With DFT (PBEsol), we obtain for CaSrSi [Pnma, No. 62] a calculated band gap of 0.4 eV.